| crystal | space group | system | method | remark | ionization potential [eV] |
|---|---|---|---|---|---|
| Al4NP3 | R3m, rhombohedral | (11-20) slab, 3.7 Å film | HSE06 | - | 6.43 |
| MgBa2F6 | - | film, in (100) orientation,, about 8 Å thick (on the ordered crystal's own axes), with Cl for the outermost F | HSE06 | - | 8.08 |
| Ag2CaSiSe4 | I222, orthorhombic | (100) slab, 7.0 Å film | r2SCAN+D3(BJ) | - | 5.70 |
| AuAgK2S2 | C2/m, monoclinic | (100) slab, 12.1 Å film | HSE06 | - | 4.59 |
| SrBa2SeO6 | Fm-3m, cubic | (110) slab, 11.8 Å film | r2SCAN+SOC | - | 4.76 |
| SnCu2MgSe4 | Pmn2_1, orthorhombic | (110) slab, 10.6 Å film | PBEsol | - | 4.96 |
| AlAsSiS | P3m1 | sheet, 3 layers | HSEsol | doubtful | 6.26 |
| ordered Hf0.75Ti0.25S2 | R-3m, rhombohedral | ultrathin sheet, 1 layer | LDA | - | 6.38 |
| CoS2O6F2 | P-3, trigonal | ultrathin sheet, 2 layers | HISS | - | 9.05 |
| cotunnite-type MnF2 | Pnma | (010) surface, 10.5 Å film | LDA | not the ground state | 5.64 |
| Ge5Si | P-62m, hexagonal | (10-10) slab, 11.9 Å film, hydrogen-capped | TM | - | 4.41 |
| Ga4BAs4Sb | R3m, rhombohedral | (11-20) slab, 3.9 Å film | PBEsol | - | 5.30 |
| PdCsO6I | P312, trigonal | (11-20) slab, 10.3 Å film | HSE06 | - | 7.17 |
| SrSb2 | P2_1/m, monoclinic | (110) slab, 6.4 Å film | HSE06 | - | 4.40 |
| ordered Ga0.2Al0.8Sb | I-4m2, tetragonal | (100) slab, 8.7 Å film | SCAN | - | 5.00 |
| VAgK2S4 | Fddd, orthorhombic | (010) slab, 12.8 Å film | HISS | - | 5.68 |
| wurtzite-stannite CdCu2GeSe4 | - | (010) slab, 13.7 Å film | SOGGA | - | 4.80 |
| AcLi2BS4 | I-42m, tetragonal | (100) slab, 12.6 Å film | PBEsol | - | 5.98 |
| monoclinic wolframite-type WCuO4 | P2/c, monoclinic | (010) slab, 16.6 Å film | HSE06 | not the ground state | 9.17 |
| ordered Ga0.4Al0.6As0.6Sb0.4 | I-4m2, tetragonal | (100) slab, 8.3 Å film | HSE06 | - | 5.23 |
| NbAlO4 | P2/c, monoclinic | (001) slab, 4.9 Å film | r2SCAN | - | 7.12 |
| Fe2GeO5 | Cmcm | (001) surface, 14.2 Å film | HSE12s | - | 8.62 |
| ordered Al0.5Ga0.5N | P3m1, trigonal | (11-20) slab, 4.7 Å film | PBEsol | - | 5.51 |
| PtCa2O4 | Pbam, orthorhombic | (100) slab, 5.7 Å film | SCAN+rVV10 | - | 4.15 |